Computed values

We ran r2SCAN+rVV10 on the band of the bend of OH bonded to Si (mixed with the Si-O stretch of OH bonded to Si; the 2nd highest in wavenumber of 3 such; one mode per cell) at the reacting site before the step O-H* + (O)2Hf(NEtMe)2* → (O)3Hf(NEtMe)* + HNEtMe (earlier: Hf(NEtMe)4 binds at O-H and loses NEtMe as HNEtMe, then the grafted group loses NEtMe as HNEtMe to another O-H) on SiO2 (amorphous, surface OH: 4.1 nm⁻²) (slab model with a cell area of 1.5 nm²) (remark: one small patch, and a learned potential made the glass) and found that its weight of the assigned motion in the band is 56 %.